| Formula | Case | Theory | Remark | Result |
|---|---|---|---|---|
| Ge(001)-2x1:Cl | neutral C atom on Ge's site, lateral cell area of 1.28 nm² | r2SCAN+rVV10 | - | ⟨d(C–host)⟩ for the bonds of C in the top atomic layer 2.07 angstrom; bond length averaged over all bonds from a second-atomic-layer C atom to the host lattice 2.07 angstrom; mean length of the C atom's bonds to the host (in the third atomic layer (between the dimer rows)) 2.11 Å; mean length of the C atom's bonds to the host (in the third atomic layer (under a dimer row)) 2.07 Å; mean length of the C atom's bonds to the host (in the fourth atomic layer (between the dimer rows)) 2.12 Å; mean length of the C atom's bonds to the host (in the fourth atomic layer (under a dimer row)) 2.08 Å |
| otherwise bare Si(001)-2×1 surface with a full top layer of P atoms | neutral C atom on Si's site, lateral cell area of 2.36 nm² | r2SCAN+rVV10 | - | bond length averaged over all bonds from a second-atomic-layer C atom to the host lattice 2.00 angstrom; mean length of the C atom's bonds to the host (in the third atomic layer (between the dimer rows)) 2.05 Å; mean length of the C atom's bonds to the host (in the third atomic layer (under a dimer row)) 1.96 Å; mean length of the C atom's bonds to the host (in the fourth atomic layer (between the dimer rows)) 2.04 Å; mean length of the C atom's bonds to the host (in the fourth atomic layer (under a dimer row)) 1.98 Å; d_avg of the C–host bonds with C in atomic layer 6 2.01 angstrom |
| clean Si(001)-2×1 | neutral C atom on Si's site, 2.36 nm² cell | r2SCAN+rVV10 | - | ⟨d(C–host)⟩ for the bonds of C in the top atomic layer 1.85 angstrom; bond length averaged over all bonds from a second-atomic-layer C atom to the host lattice 1.98 angstrom; mean length of the C atom's bonds to the host (in the third atomic layer (between the dimer rows)) 2.02 Å; mean length of the C atom's bonds to the host (in the third atomic layer (under a dimer row)) 1.96 Å; mean length of the C atom's bonds to the host (in the fourth atomic layer (between the dimer rows)) 2.02 Å; mean length of the C atom's bonds to the host (in the fourth atomic layer (under a dimer row)) 1.98 Å |
| H-covered InP(001)-2×2 | neutral C atom on P's site, one H on each dimer, 1.39 nm² cell | r2SCAN+rVV10 | a carrier lies partly on the slab's underside | mean length of the C atom's bonds to the host (in the top atomic layer (a covered site)) 2.13 Å; mean length of the C atom's bonds to the host (in the top atomic layer (a threefold site next to one anion)) 2.08 Å; ⟨d(C–host)⟩ for C in atomic layer 3 2.19 angstrom; mean length of the C atom's bonds to the host (in the fifth atomic layer) 2.21 Å; mean length of the C atom's bonds to the host (in the seventh atomic layer) 2.21 Å; mean length of the C atom's bonds to the host (in the ninth atomic layer) 2.21 Å |
| H-terminated GaN(0001)-(2×2) with N adatoms | neutral C atom on N's site, lateral cell area of 1.05 nm² | r2SCAN+rVV10 | the polar slab has an unscreened field | bond length averaged over all bonds from a second-atomic-layer C atom to the host lattice 2.07 angstrom; mean length of the C atom's bonds to the host (in the fourth atomic layer) 1.98 Å; d_avg of the C–host bonds with C in atomic layer 6 1.97 angstrom |
| GaP (001) (clean, 2x4 mixed-dimer reconstruction) | neutral C atom on P's site, lateral cell area of 2.36 nm² | r2SCAN+rVV10 | - | ⟨d(C–host)⟩ for C in atomic layer 3 2.02 angstrom; mean length of the C atom's bonds to the host (in the fifth atomic layer) 2.01 Å; mean length of the C atom's bonds to the host (in the seventh atomic layer) 2.02 Å |
| clean (001) surface of GaAs in the c(4×4)α reconstruction | neutral C atom on As's site, lateral cell area of 1.28 nm² | r2SCAN+rVV10 | - | d_avg of the C–host bonds with C in atomic layer 6 2.03 angstrom; mean length of the C atom's bonds to the host (in the eighth atomic layer) 2.03 Å |